Simulation summary

fluorinated m-HfO2(-111) at a coverage of 18.3 F atoms nm⁻², N atom (bonded to 2 C and Ta; N-C 1.45 to 1.46 Å, N-Ta 1.94 Å; one of 2 alike) of intact adsorbed Ta(NMe2)5, θ = 0.76 nm⁻² by PBEsol ΔSCF on r²SCAN+rVV10 geometries (remark: not checked against measurements; the surface is metastable, as it has a lower form; a bond of the surface opens) => shift of the N 1s binding energy relative to N bonded to 2 C and Ta in gaseous Ta(NMe2)5, mean over 5 alike atoms 3.49 eV
FE KNbO3 (tetragonal, P4mm, (001) orientation) between the Ni-terminated faces of two NiAl(001) electrodes shorted together, 16 cation-plane slab terminated by NbO2 at the bottom and KO at the top, NiAl electrodes (CsCl structure type) strained in-plane to the film, abrupt interfaces, single domain, P up (away from the bottom interface) by LDA on r²SCAN+rVV10 geometries (remark: not checked against measurements; sensitive to the k-mesh; carriers spilled into the film in r2SCAN+rVV10, so barriers and fields reflect a pinned band edge, not the interface) => out-of-plane internal field E_int in the film (positive if parallel to the polarization) -0.3 MV/cm